We ran EV93 on orthorhombic Cs2Sn2Br5I (space group Amm2, no. 38) and found that its harmonic mean of the directional hole effective masses is 0.133 m_e.

When rhombohedral Al5P2AsSb2 (space group R3m, no. 160) is calculated with DFT (r2SCAN), the harmonic mean of the directional hole effective masses is 0.297 m_e.

We ran DFT (r2SCAN) on orthorhombic BaCu2GeSe4 (space group I222, no. 23) and found that its harmonic mean of the directional hole effective masses is 0.528 m_e.

When tetragonal Sr4Sb2O (space group I4mm, no. 107) is calculated with DFT (r2SCAN), the harmonic mean of the directional hole effective masses is 0.323 m_e, the G_Hill is 28.24 GPa, the E_VRH is 69.08 GPa, the stiffness matrix element C11 is 93.21 GPa and the stiffness matrix element C12 is 21.36 GPa.

We ran DFT (r2SCAN) on cubic Lu2Zr2Se7 (space group Fd-3m, no. 227) (remark: doubtful) and found that its harmonic mean of the directional hole effective masses is 0.394 m_e.

When Ba3ZnO4 (space group Cmmm) is calculated with HLE17 (remark: doubtful), the harmonic mean of the directional hole effective masses is 1.040 m_e.

We ran r2SCAN+rVV10 on Pb2Sn2SeTe3 (space group R-3m) (remark: doubtful) and found that its harmonic mean of the directional hole effective masses is 0.067 m_e.

We ran DFT (LDA) on rhombohedral InB3N3P (space group R3m, no. 160) and found that its harmonic mean of the directional hole effective masses is 0.383 m_e.

We ran LAK on Li2PbBr4 (space group C2/m) and found that its harmonic mean of the directional hole effective masses is 1.058 m_e.

When cubic Mg5Cd3C4 (space group P-43m, no. 215) is calculated with hybrid DFT (HSE06), the harmonic mean of the directional hole effective masses is 0.474 m_e and the maximum zone-centre vibrational frequency of the computational cell is 490.0 cm⁻¹.

We ran MVS on trigonal GaAl5N6 (space group P31m, no. 157) and found that its harmonic mean of the directional hole effective masses is 0.713 m_e.

When Mg2Cd2Zn2SeS5 (space group P1) is calculated with DFT (r2SCAN), the harmonic mean of the directional hole effective masses is 0.479 m_e, the maximum zone-centre vibrational frequency of the computational cell is 352.6 cm⁻¹ and the ΔE_mix vs. Cm MgCdZnSe3 and Cm MgCdZnS3 is -0.449 meV/atom.

When rhombohedral Al7NP3As3 (space group R3m, no. 160) is calculated with DFT (r2SCAN), the harmonic mean of the directional hole effective masses is 0.348 m_e.

We ran DFT (r2SCAN) on monoclinic Ga4AlInAs2Sb4 (space group C2, no. 5) (remark: doubtful: the gap is so narrow that the bands may be inverted) and found that its harmonic mean of the directional hole effective masses is 0.070 m_e.

When trigonal SnGe2O6 (space group P-31m, no. 162) is calculated with r2SCAN+D3(BJ) (remark: doubtful), the harmonic mean of the directional hole effective masses is 2.382 m_e.

When orthorhombic CsRbLi2Zn2O4 (space group C222, no. 21) is calculated with DFT (PBEsol) (remark: doubtful), the harmonic mean of the directional hole effective masses is 2.171 m_e.